With r²SCAN+rVV10, we obtain for Sb2Se (No. 12) a PDOS(EF) of antimony 5s orbitals per eV per atom of Sb of 0.053, a PDOS(EF) of antimony 5p orbitals per eV per atom of Sb of 0.32 and a PDOS(EF) of selenium 4p orbitals per eV per atom of Se of 0.14. Calculations on Co8EuP5 (No. 59) with r²SCAN yield a net magnetic moment μ of 0.8 μB/atom. With HSE, we obtain for Pd7As2Te (No. 139) a computed E_gap of 0.0 eV. With r²SCAN+rVV10, we obtain for Mo3TlTe3 (No. 176) a shear modulus of 25.1 GPa, an E-modulus of 63.2 GPa, a ν of 0.26, a crystallographic density Dx of 8.04 g/cm^3, a bulk modulus B of 36.4 GPa and a universal anisotropy index A^U of 2.1. With r²SCAN, we obtain for Ba2RuCuGa6 (R-3m) a mean atomic volume of 22 Å³/atom. With r²SCAN, we obtain for Zn2Mn (No. 191) a PDOS(EF) of manganese 3d orbitals per eV per atom of Mn of 0.46 and a PDOS(EF) of zinc 3d orbitals per eV per atom of Zn of 0.007. Calculations on Ga3Fe5Ge2 (No. 63) with r²SCAN yield a distance between the nearest iron and gallium atoms of 2.43 Å and a distance between the nearest iron and germanium atoms of 2.47 Å. Calculations on Ca6AsP2N (P21/c) with r²SCAN yield an energy separation between the two highest valence bands of 0.00 eV.